Simulation summary

YAuO2 (R-3m) by r²SCAN -> volume 16.5 A^3/atom
Sr3AlWN5 (P21/c) by r²SCAN -> ρ_calc 5.60 g/cm^3, cohesive energy (E_coh) 5.33 eV per atom
MgZr(BO3)2 (R-3) by AFQMC on cohesion (with the RPA's size correction) -> cohesive energy from auxiliary-field quantum Monte Carlo 6.72 eV per atom, fraction of the cohesive energy due to electron correlation 28 %
Be4P2S(101) surface (I-4m2) by r2SCAN+rVV10 -> γ_surf 0.86 J/m²